Calculated properties

Q: What does RPBE give for a (010) slab of InNi₂Th₂ (Cmmm)?
A: The adsorption energy of C by RPBE is 1.72 eV.